First-principles data

## CH4LaNaO7P2 [P21/c, #14]
r2SCAN+rVV10 results
energy above the hull (EAH): 71 meV per atom
E_coh per atom: 5.12 eV per atom
calculated density: 3.40 g/cm³

## Mg14FeVO16 [P4/mmm, #123]
r2SCAN+U results
energy above the hull (EAH): 30 meV per atom
calculated density: 3.87 g/cm³